crystal & space group & system & theory & remark & result \\
\hline
m-ZrO$_{2}$ & - & Cu$_{Zr}$ defect, total magnetic moment 3 μB for q = +2 and 2 μB for q = +1 & DD-r2SCAN + one-dimensional multiphonon theory with HSE06 coupling & the same atoms are lower as another defect; the spin is unsure; the host also self-traps holes; from an extrapolated curve; such values missed their lab check badly, and real capture can be far faster & hole capture cross-section σ$_{p}$ at room temperature via direct multiphonon emission, defect charge q = +1 before capture 9.8e-17 cm² \\
amorphous In-Ga-Zn oxide (In:Ga:Zn = 3:2:1) & - & Ga atom (bonded to 4 O; 3.55 Å from the defect) at an O vacancy (charge 0; the missing O was bonded to 1 In, 2 Ga and 1 Zn; nearest metals In at 1.6 Å, Ga at 1.6 Å, Ga at 2.7 Å, Zn at 3.1 Å and Ga at 3.2 Å) & HSE06 on r2SCAN geometries & such values missed their lab check; a learned potential made the glass; the structure isn't a minimum in HSE06 & C_Q(⁷¹Ga) 8.5 MHz \\
bare monoclinic HfO2(001) & - & Ru atom (bonded to 7 C, and to O of the surface) of intact adsorbed Ru(EtCp)2, coverage 0.95 per nm² & HSE06 ΔSCF on r2SCAN+rVV10 geometries & not checked against measurements; the surface is metastable, as it has a lower form; partly dissociated, with a bond stretched by over 18%; a bond of the surface opens; less sure for a transition metal in a compound & core-level Ru 3d5/2 binding-energy shift (relative to Ru bonded to 10 C in gaseous Ru(EtCp)2) 0.57 eV \\
WN (tungsten nitride) & Pm$\bar{3}$m, No. 221 & Cd$_{i}$ defect & PBEsol on r2SCAN geometries & not checked against measurements; it pushes an atom of W off its site & dissolution energy of Cd, referenced to bulk Cd 4.40 eV \\
OH-terminated α-cristobalite SiO$_{2}$(101), 4.9 single SiOH/nm² & - & reaction O-WCl4* + H2S → O-WCl3(SH)* + HCl (co-reactant's ligand exchange; following O-H* + WCl5 → O-WCl4* + HCl; the grafted W is bonded to one O and one OH of the surface), in-plane supercell area 1.63 nm² & transition-state theory on HSE06-D3(BJ)//r2SCAN+rVV10 with a ωB97M-V cluster correction & r2SCAN+rVV10 missed its lab check on barriers; the products lie above the transition state; the saddle may be that of another motion & log10 k (s⁻¹) for barrier crossing from the adsorbed state, 300 °C 6.6; log10 k (s⁻¹) for barrier crossing from the adsorbed state, 400 °C 7.6 \\
dangling bond of C3≡Si• type near the Al$_{2}$O$_{3}$/4H-SiC(0001) interface & - & 0.9 Å into the 4H-SiC from interface 1, the Si face, (0001), of 4H-SiC against Al2O3, total charge -1, reaction: among the atoms of Si-H + H in a bond of the channel, a step that breaks C-H, Si-H, O-Al and Al-O and forms Si-C, Si-H, O-Al, Al-O, Al-H, Al-O, O-Al and Al-H & r2SCAN + transition-state theory with a kT/h prefactor & one path at one site in one model; a more direct path may be much lower; more than one step, with one saddle converged; not checked against measurements & common logarithm of the forward rate coefficient in s⁻¹, with zero-point correction, at 125 °C 4.2; common logarithm of the forward rate coefficient in s⁻¹, with zero-point correction, at 400 °C 8.0; common logarithm of the zero-point-corrected back-reaction rate in s⁻¹ at 125 °C -28.9; common logarithm of the zero-point-corrected back-reaction rate in s⁻¹ at 400 °C -11.6 \\
O adatom on Al(100) & - & - & r2SCAN+rVV10 & not checked against measurements; one such structure, met by chance & adsorption energy of the atom from vacuum, after it has incorporated into or reconstructed the surface -6.913 eV \\
V_O–S complex near the o-Hf$_{0.5}$Zr$_{0.5}$O$_{2}$(100)/a-SiO$_{2}$ interface & - & d = 0.3 Å from interface 1, in the o-Hf$_{0.5}$Zr$_{0.5}$O$_{2}$ region & HSE06 & one site in one model; the passivant doesn't stay bonded at the defect; includes a wider rearrangement of the stack; its depth differs with its charge; this method missed its lab check & trap energy above the o-Hf$_{0.5}$Zr$_{0.5}$O$_{2}$ valence band maximum, +6/+5 transition 1.02 eV \\
amorphous In-Ga-Zn-O (In:Ga:Zn = 2:1:3) & - & Zn atom (bonded to 4 O; 3.60 Å from the defect) at an O vacancy holding one H (charge -1; as H on metal; the missing O was bonded to 3 In and 1 Zn; nearest metals In at 2.0 Å, Zn at 2.4 Å, In at 2.4 Å, In at 2.5 Å and Zn at 2.9 Å) & r²SCAN & not checked against measurements; a learned potential made the glass; metals trap two of the electrons, and in HSE06 such forms are almost never as stable as charge +1; includes a lasting rearrangement of the glass; without the cell's charged background, about 0.2 eV higher per unit of positive charge; with the core hole its sign may differ & initial-state Zn 1s binding energy relative to the average for zinc in the defect-free film 0.11 eV; initial-state Zn 1s core-level binding energy shift relative to the same atom in the defect-free structure 0.20 eV \\
(110) CuCl & - & ligand transfer Cl* + HCOOH → HCOO* + HCl, which hands HCOO to a top Cu atom (originally bonded to 3 Cl), 1.60 nm² slab cell & ωB97M-V//r2SCAN+rVV10 & r2SCAN+rVV10 missed its lab check on barriers; a lower path may exist; the whole slab distorted, so it may not be the real surface & energy barrier from the adsorbed state 1.40 eV; E$_{TS}$ relative to the separated reactants 0.91 eV; E$_{TS}$ − E$_{products}$(ads) 0.48 eV \\
gas-phase oxidative addition NbCp(CO)3 + CH4 → NbH(CH3)Cp(CO)3 & - & - & ωB97M-V//ωB97X-D3(BJ) & this method missed its lab check on activation energies; part of the path wasn't followed, so the barrier may be higher & activation enthalpy ΔH‡ at 298 K for the singlet pathway from isolated reactants 65.5 kJ/mol \\
SiHCl$_{3}$/CoSi(100) (Co/Si termination, acac precoverage 2.6 × 10¹⁴ cm⁻²) & - & 1.56 nm² cell, acac: acetylacetonate & rev-vdW-DF2 & - & net charge of the adsorbed species by Bader analysis -0.01 e; adsorbate-induced work function change 0.29 eV; wavenumber of the stiffest harmonic adsorbate mode 2271 1/cm \\
hexagonal GaN & - & nearest-neighbor Ca$_{Ga}$–As$_{N}$ pair, charge 0, spin 1/2, about C3v symmetry, nucleus: Ca with 4 N at 2.19 to 2.50 Å and 1 As at 2.63 Å, part of the defect, 2.63 Å from the atom with the most spin & HSE06 & - & C$_{Q}$(⁴³Ca) -6.95 MHz; asymmetry parameter η 0.00; net unpaired spin inside the atomic Voronoi polyhedron 0.092 electrons; PAW-sphere s spin population of the atom 0.009 electrons; p-orbital spin population in the atom's PAW sphere 0.010 electrons; d-orbital spin population in the atom's PAW sphere 0.038 electrons \\
initially unpassivated rhodium (111) surface with bromine adsorbed to an areal density of 16.1 atoms/nm² & - & removal of one surface atom as RhBr2(g), 0.75 nm² slab cell & r2SCAN+rVV10 & not checked against measurements; a rebuilt layer, which a real surface needn't reach; an upper bound; r2SCAN+rVV10's magnetism here may be an artefact & E$_{removal}$ (easiest site found, any ligands from the surface) 3.45 eV \\
wurtzite ZnO with 4.17% of the anions replaced by S & - & stress-free Zn$_{48}$O$_{46}$S$_{2}$ supercell, lowest-barrier unconstrained polarization reversal pathway found in 48 f.u. & HSE06 on r2SCAN+rVV10 geometries & not checked against measurements & energy barrier to polarisation reversal, ΔE$_{b}$ 50.9 meV per formula unit \\
InP & F-43m & recoiling In atom, bonded to 4 P, 144-atom cell at 0 K, kicked along [0.34 0.92 -1], 49° from pointing at a bonded neighbour, on a line that passes 1.0 Å from the In atom 4.0 Å ahead, one trajectory after a recoil of 14.3 eV & r2SCAN molecular dynamics & - & PKA kinetic energy at t = 7.5 fs 13.83 eV; PKA kinetic energy at t = 9.83 fs 13.54 eV; PKA kinetic energy at t = 14.58 fs 12.81 eV; PKA kinetic energy at t = 21.98 fs 11.61 eV; PKA kinetic energy at t = 35.14 fs 9.78 eV; PKA kinetic energy at t = 49.75 fs 7.23 eV \\
amorphous In-Zn-O with In:Zn = 1:1 & - & O atom (bonded to 2 In and 2 Zn; 2.76 Å from the defect) at interstitial H (charge -1; as H on metal; nearest metals Zn at 1.7 Å, Zn at 1.8 Å, Zn at 2.8 Å, Zn at 3.1 Å and In at 3.5 Å) & r²SCAN & not checked against measurements; a learned potential made the glass; usually not the lowest form at this charge; without the cell's charged background, about 0.2 eV higher per unit of positive charge; with the core hole its sign may differ & initial-state O 1s binding energy relative to the average for oxygen in the defect-free film -0.16 eV; initial-state O 1s core-level binding energy shift relative to the same atom in the defect-free structure 0.04 eV \\
intermediate of the gas-phase ligand exchange Sc(acac)3 + BH3 → ScH(acac)2 + BH2OC(CH3)(CHC(CH3)(O)) & - & singlet, with both the old and the new bonds; acac: acetylacetonate & ωB97X-D3(BJ) & - & B–O separation for the bond created by the reaction 1.56 angstrom; Mayer bond order (MBO) of the B–O bond created during the reaction 0.56 \\
reaction Cu(hfac)(cod)(g) + 2 Al(CH3CH(CH2)CH3)3(g) → CuAl2(s) + cod(g) + 3/5 CF2CCHCCF(g) + 11/10 CH3CH(CH3)CH3(g) + 49/10 CH3C(CH2)CH3(g) + 2 CO(g) + 21/5 HF(g) & - & cod: 1,5-cyclooctadiene, hfac: hexafluoroacetylacetonate & r2SCAN+rVV10//rev-vdW-DF2 & this method missed its lab check, putting depositions too far uphill & E$_{elec}$(products) − E$_{elec}$(reactants) 6.43 eV; ΔG at 200 °C with each gas at 1 bar -2.47 eV; ΔG at 300 °C with each gas at 1 bar -4.18 eV; ΔG at 400 °C with each gas at 1 bar -5.89 eV \\
the gas-phase dissociative ionization e⁻ + Mn(NH2)(CO)3 → Mn(NH2)(CO)2 + CO⁺ + 2 e⁻ & - & - & B2GP-PLYP-D3(BJ)//ωB97X-D3(BJ) & not checked against measurements; a ground state's spin is unsure; spin-contaminated & thermochemical threshold E$_{th}$(0 K) 16.29 eV \\
Ni & Fm$\bar{3}$m, No. 225 & free-standing [100] NW (diameter 0.48 nm), 6 atoms per unit cell & r2SCAN on rescaled PBEsol geometries & - & density of states at the Fermi level 0.363 states/(eV atom) \\
Ru2Al3 & I4/mmm & Ge on Ru's site & r²SCAN & not checked against measurements & solution energy of Ge relative to bulk Ge and bulk Ru 2.49 eV \\
Si$_{2}$H$_{6}$* ⟶ SiH$_{3}$SiH$_{2}$* + H* at the Si-terminated (011) facet of RhSi (MnP structure type, lattice constants b < a < c) & - & - & rev-vdW-DF2 & further bonds break past the saddle & Si-H bond length in the transition state (breaking bond) 2.14 angstrom; transition-state imaginary-mode wavenumber with immobile slab atoms, sign dropped 271 1/cm; net atomic Bader charges summed over the adsorbate in the transition state 0.02 e; zero-point energy correction to the forward activation energy -0.06 eV \\
amorphous In-Ga-Zn-O (In:Ga:Zn = 4:1:1) & - & In atom (bonded to 5 O; 2.61 Å from the defect) at interstitial H (charge +1; as a hydroxyl; nearest metals Zn at 2.3 Å, Ga at 2.5 Å, In at 2.6 Å, In at 3.4 Å and In at 3.4 Å) & LAK on r2SCAN geometries & such values missed their lab check, which had only other elements; a learned potential made the glass; includes a lasting rearrangement of the glass; the sign means little, as η is near 1 & C_Q (e²qQ/h) of ¹¹⁵In -314 MHz \\
GaAl$_{3}$P$_{4}$ (gallium aluminum phosphide) & P$\bar{4}$3m, No. 215 & Mn$_{Ga}$ defect, chemically ordered alloy & DD-RSH-CAM & less sure for a partly filled d or f shell; a charge may not be stable; this method missed its lab check & (0/1+) charge transition level above the VBM 0.21 eV; (0/1+) charge transition level below the CBM 2.25 eV; (1-/0) charge transition level above the VBM 0.42 eV; (1-/0) charge transition level below the CBM 2.04 eV \\
WC (tungsten carbide) & P$\bar{6}$m2, No. 187 & Cd$_{W}$ defect & RPBE on r2SCAN geometries & not checked against measurements & solution energy of Cd relative to bulk Cd and bulk W 6.08 eV \\
wurtzite AlN & P63mc & Be on Al's site next to Hf on Al's site, in its lowest form at each charge & HSE06 & not checked against measurements & ΔE$_{f}$ (q = +1, E$_{F}$ = E$_{VBM}$) at a hydrostatic volume change ΔV/V$_{0}$ = -1.5% 122 meV; ΔE$_{f}$ (q = +1, E$_{F}$ = E$_{VBM}$) at a hydrostatic volume change ΔV/V$_{0}$ = +1.5% -123 meV; E$_{form}$(ε$_{biax}$ = -2%) − E$_{form}$(ε$_{biax}$ = 0), (001) plane, q = +1, E$_{F}$ = E$_{V}$ 70 meV; E$_{form}$(ε$_{biax}$ = +2%) − E$_{form}$(ε$_{biax}$ = 0), (001) plane, q = +1, E$_{F}$ = E$_{V}$ -96 meV; E$_{form}$(ε = -1%) − E$_{form}$(ε = 0), uniaxial σ ∥ [100], q = +1, E$_{F}$ = E$_{V}$, lowest-energy orientation 6 meV; E$_{form}$(ε = +1%) − E$_{form}$(ε = 0), uniaxial σ ∥ [100], q = +1, E$_{F}$ = E$_{V}$, lowest-energy orientation -17 meV \\
amorphous In-Ga-Zn-O (In:Ga:Zn = 1:4:1) & - & O atom (bonded to 2 Ga and 1 Zn; 2.28 Å from the defect) at an O vacancy with one H 3.1 Å away (charge -1; as H on metal; the missing O was bonded to 3 Ga; the metals nearest to the vacant site are Ga at 1.6 Å, Ga at 2.3 Å, Ga at 2.6 Å, Ga at 3.0 Å and Zn at 3.2 Å) & r²SCAN & not checked against measurements; a learned potential made the glass; it may ionize in a larger cell; metals trap two of the electrons, and in HSE06 such forms are almost never as stable as charge +1; includes a lasting rearrangement of the glass; without the cell's charged background, about 0.2 eV higher per unit of positive charge; with the core hole its sign may differ & initial-state O 1s binding energy relative to the average for oxygen in the defect-free film -0.13 eV; initial-state O 1s core-level binding energy shift relative to the same atom in the defect-free structure 0.18 eV \\
HfZrO$_{4}$ (hafnium zirconium oxide) & Pc, No. 7 & nearest-neighbor C$_{O}$–C$_{O}$ pair, polar orthorhombic phase, Hf and Zr in alternate (001) planes, charge +4, at a 4-fold site of O, C1 symmetry, local vibrational mode: the highest of 4, shared by the defect's C and C & r²SCAN & the structure may be metastable in r2SCAN & modal KE fraction on the other defect C 0.58; proportion of the vibrational mode's kinetic energy carried by one atom of the defect's carbon pair 0.41 \\
an O vacancy with added F near the interface of amorphous HfO2 on amorphous Al2O3 & - & 1.9 Å into the amorphous HfO2 from interface 1 & HSE06 & one site in one model; not checked against measurements & binding energy relative to interstitial F 5.2 Å into amorphous HfO$_{2}$, bound positive, Fermi level at the amorphous HfO$_{2}$ conduction band edge -1.49 eV \\
BN & F$\bar{4}$3m, No. 216 & N primary knock-on atom (PKA), 56.3 eV PKA bonded to 4 B, 184-atom supercell, 0 K, recoil along [0.32 -0.48 1], 26° from the direction to a bonded neighbor, impact parameter 0.6 Å relative to the N atom 4.4 Å ahead, single trajectory & PBEsol on r2SCAN geometries & not checked against measurements & trajectory's peak potential energy above that of the defect-free crystal 44.36 eV \\
gas-phase dissociative ionization e⁻ + InCl2(hmds) → InCl(hmds)⁺ + Cl + 2 e⁻ & - & hmds: bis(trimethylsilyl)amido & r2SCAN-D4//ωB97X-D3(BJ) & not checked against measurements & thermochemical threshold E$_{th}$(0 K) 10.47 eV \\